Calculated properties

| compound | system | theory | remark | result |
|---|---|---|---|---|
| clean m-HfO<sub>2</sub>(-111) | one impact of a neutral 25 eV Br atom, incident along the normal, aimed at a point 0.1 Å from the highest Hf atom, on a line that passes 1.69 Å from O at the top and 0.10 Å from Hf 0.9 Å below the top, slab at 0 K, depths below the host's highest atom, negative above it | r²SCAN molecular dynamics | one trajectory, not a mean | projectile depth at 53.3 fs -0.79 angstrom; projectile depth at 72.8 fs -1.41 angstrom; projectile depth at 92.2 fs -2.02 angstrom; projectile depth at 113.1 fs -2.67 angstrom; projectile depth at 134.4 fs -3.30 angstrom |
| rearranged form of amorphous Si3N4 with NH2 and NH | one impact of a neutral 35 eV Ar atom, incident along the normal, on a line that passes 1.12 Å from N 4.2 Å below the top and 0.41 Å from Si 5.2 Å below the top, slab at 0 K, depths below the host's highest atom, negative above it | r²SCAN molecular dynamics | one trajectory, not a mean; a learned potential made the glass | projectile depth at 1 fs -1.05 angstrom; projectile depth at 6 fs -0.40 angstrom; projectile depth at 11 fs 0.25 angstrom; projectile depth at 16 fs 0.90 angstrom; projectile depth at 21.1 fs 1.55 angstrom; projectile depth at 26.2 fs 2.19 angstrom |
| (2×1)-reconstructed silicon (100) surface with one bromine atom bonded to each dimer atom | one impact of a neutral 25 eV Br atom, incident along the normal, on a line that passes 0.93 Å from Br 2.1 Å above the top and 0.70 Å from Si at the top, slab at 0 K, depths below the host's highest atom, negative above it | r²SCAN molecular dynamics | one trajectory, not a mean | projectile depth at 1.2 fs -6.01 angstrom; projectile depth at 9.2 fs -5.38 angstrom; projectile depth at 17.3 fs -4.75 angstrom; projectile depth at 25.4 fs -4.12 angstrom; projectile depth at 34.1 fs -3.50 angstrom; projectile depth at 37 fs -3.33 angstrom |